{"formula": "baddeleyite-type HfO2", "case": "substitutional Si on the Hf site adjacent to substitutional Si on the Hf site, in its lowest form at each charge", "xc": "HSE06", "remark": "the supercell may bias an open shell's anisotropy; it may have changed its form; not checked against measurements", "defect level E(+1/0) − E_v, (001) biaxial strain of -2% [eV]": 0.952}
{"formula": "amorphous SiO2 with 4.1 OH per nm²", "case": "band of the antisymmetric C-H stretch of CH3 bonded to N (the lower in wavenumber of 2 such; 2 modes per cell) at the reacting site before the step (O)2Hf(NEtMe)2* + H2O → (O)2Hf(NEtMe)(OH)* + HNEtMe (earlier: Hf(NEtMe)4 binds at O-H and loses NEtMe as HNEtMe, then the grafted group loses NEtMe as HNEtMe to another O-H), 1.5 nm² cell", "xc": "r2SCAN+rVV10", "remark": "not checked against measurements; one small patch, and a learned potential made the glass", "I_IR per cell (E ⊥ surface) [km/mol]": 7.3}